Mg4PbS5 (#139) was studied in PET-MAD-S 1.6 (machine-learned potential), where its bulk modulus equals 72 GPa.
ScGaAl2N4 (P4mm) was studied in PET-OMat-S (machine-learned potential), where its bulk modulus equals 210 GPa.